Computed values

Compound; Space group; Method; Result
TiPdCuGa; F-43m; r2SCAN; "nearest neighbours (Pd–Ga) 2.64 Å; nearest neighbours (Ti–Cu) 2.64 Å; nearest neighbours (Ti–Pd) 2.64 Å"
Cs2NaLuI6; Fm-3m; r2SCAN+rVV10; "nearest neighbours (Lu–I) 2.94 Å; nearest neighbours (Na–I) 3.06 Å; nearest neighbours (Cs–I) 4.25 Å"
rhombohedral PbTiS₂; R3̄m; r2SCAN; "nearest neighbours (Ti–S) 2.44 Å; nearest neighbours (Pb–S) 2.93 Å"
triclinic TlSn₂VBr₈; P1̄; r2SCAN+U+rVV10; "nearest neighbours (V–Br) 2.51 Å; nearest neighbours (Sn–Br) 2.76 Å; nearest neighbours (Tl–Br) 3.27 Å"
MoO3Cl; P1; r2SCAN+rVV10; "nearest neighbours (Mo–O) 1.67 Å; nearest neighbours (Cl–Cl) 2.00 Å"
orthorhombic Zr₃Rh₄In; Pmma; r2SCAN; "nearest neighbours (Zr–Rh) 2.74 Å; nearest neighbours (Rh–In) 2.85 Å"
Rb3CoO4; Imm2; r2SCAN+U; "nearest neighbours (Co–O) 1.68 Å; nearest neighbours (Rb–O) 2.58 Å"
orthorhombic Fe₂OF₃; Imma; r2SCAN+U; "nearest neighbours (Fe–O) 1.91 Å; nearest neighbours (Fe–F) 2.00 Å"
tetragonal CsGaH₄; P4₂/nmc; r2SCAN; "nearest neighbours (Ga–H) 1.59 Å; nearest neighbours (Cs–H) 3.25 Å"
orthorhombic Sc₂FeIrGa₄; Amm2; r2SCAN; "nearest neighbours (Fe–Ga) 2.50 Å; nearest neighbours (Ga–Ga) 2.52 Å; nearest neighbours (Ir–Ga) 2.55 Å; nearest neighbours (Sc–Ir) 2.81 Å; nearest neighbours (Sc–Ga) 2.85 Å"
Rb6AuH3Cl2; C2/m; r2SCAN+rVV10; "nearest neighbours (Rb–H) 2.99 Å; nearest neighbours (Rb–Cl) 3.25 Å; nearest neighbours (Rb–Au) 3.33 Å"
cubic Cs₂RbCoCl₆; Fm3̄m; r2SCAN+U+rVV10; "nearest neighbours (Co–Cl) 2.26 Å; nearest neighbours (Rb–Cl) 3.03 Å; nearest neighbours (Cs–Cl) 3.76 Å"
tetragonal Y₂CuAu₃Al₄; P4̄m2; r2SCAN; "nearest neighbours (Au–Al) 2.47 Å; nearest neighbours (Cu–Al) 2.50 Å; nearest neighbours (Y–Al) 3.24 Å"
monoclinic K₃MnCl₆; P2₁/c; r2SCAN+U+rVV10; "nearest neighbours (Mn–Cl) 2.31 Å; nearest neighbours (K–Cl) 2.97 Å"
trigonal Ba₃Zn₃(TeO₆)(PO₄)₂; P321; r2SCAN; "nearest neighbours (P–O) 1.53 Å; nearest neighbours (Zn–O) 1.89 Å; nearest neighbours (Te–O) 1.93 Å; nearest neighbours (Ba–O) 2.65 Å"
Cs2PtI2Br4; I4/mmm; r2SCAN+rVV10; "nearest neighbours (Pt–Br) 2.49 Å; nearest neighbours (Pt–I) 2.69 Å; nearest neighbours (Cs–Br) 3.80 Å"